V4Pt3Co [P4/mmm]; PBEsol; density of electronic states g(E) within roughly 0.2 eV on either side of the Fermi level 1.400 states/eV per atom
RuCu3Al8 [C222], +1.2% biaxial strain in the (010) plane; PBEsol; calculated band gap 0.0 eV
Sn4SiCGe4 [P1, No. 1], at 2 GPa; HSE06; calculated Eg (direct) 0.646 eV
rutile TiO2 [P4_2/mnm, No. 136]; optPBE-vdW; orientationally averaged effective hole mass (harmonic average) 2.920 m_0; vs measured: TiO2 (anatase, I41/amd): hole mass = 0.8 m_e